First-principles data

* PtHfS$_{4}$ (P2/m, No. 10), (100) in-plane biaxial strain of +3%, no out-of-plane cell relaxation: r²SCAN+D3(BJ) average distance from each atom to its closest neighbor 2.456 Å, minimum first-shell distance around S 2.433 Å, distance from S to its farthest first-shell neighbor 2.563 Å